Calculated properties

We ran PBEsol on the band of the umbrella of CH3 bonded to O (one mode per cell) at the reacting site after the step O-H* + SiMe3(OMe) → O-SiMe2(OMe)* + CH4 on α-cristobalite SiO2(101) with 4.9 single silanols per nm² (1.6 nm² cell) (remark: not checked against measurements; the product may have lower forms; rough, from few k-points) and found that its infrared intensity (per cell, summed over both in-plane directions) is 0.2 km/mol.